crystal  system  method  remark  result
clean (100)-oriented TiN surface  reaction MoCl5 → MoCl4* + Cl* at a full inhibitor layer of isopropanol (bound by iPrOH → C3H7O* + ½ H2; 5.0 per nm²), 1.78 nm² cell  optB88-vdW//r2SCAN+rVV10  not checked against measurements; from a constrained structure, not a true saddle; the adsorbed precursor is ionized, so this holds only at about one per cell  activation energy from the adsorbed state 0.46 eV
non-crystalline HfO$_{2}$ with an areal fluorine density of 6.7 atoms nm⁻²  reaction Mo(CO)6 → Mo(CO)5* + CO, 1.19 nm² cell  optB88-vdW//r2SCAN+rVV10  r2SCAN+rVV10 missed its lab check on barriers; includes a rearrangement of the surface; one patch of a glass that a learned potential made; the slab has a lower form  activation energy from the adsorbed state 1.34 eV
amorphous SiO2 with 4.1 OH per nm²  reaction C4H7O2* + H2 → nPrCOOH + H* at a full inhibitor layer of butanoic acid (bound by nPrCOOH + OH* → C4H7O2* + H2O; 3.4 per nm²), 1.45 nm² cell  HSE06-D3(BJ)//r2SCAN+rVV10  r2SCAN+rVV10 missed its lab check on layers' densities and losses; a lower path may exist; one patch of a glass that a learned potential made; the saddle covers only part of the step; the slab has a lower form  activation energy from the adsorbed state 1.51 eV; ΔE$_{TS}$ (vs. separated reactants) 1.39 eV